First-principles data

Ca2Ir2Ge [No. 15] by DFT (r2SCAN) → mean Bader basin volume V_Bader of Ca 13.8 Å^3, mean Bader basin volume V_Bader of Ir 28.2 Å^3, mean Bader basin volume V_Bader of Ge 19.9 Å^3
BaCaMgSn2 [No. 119] by DFT (r2SCAN) → mean Bader basin volume V_Bader of Ba 32.1 Å^3, mean Bader basin volume V_Bader of Ca 15.9 Å^3, mean Bader basin volume V_Bader of Mg 11.5 Å^3, mean Bader basin volume V_Bader of Sn 52.8 Å^3
Sr2MnInTe5 [No. 36] by r2SCAN+rVV10 → mean Bader basin volume V_Bader of Sr 21.0 Å^3, mean Bader basin volume V_Bader of Mn 14.9 Å^3, mean Bader basin volume V_Bader of In 23.0 Å^3, mean Bader basin volume V_Bader of Te 44.1 Å^3
CoPd8 [No. 139] by DFT (r2SCAN) → mean Bader basin volume V_Bader of Co 10.9 Å^3, mean Bader basin volume V_Bader of Pd 15.1 Å^3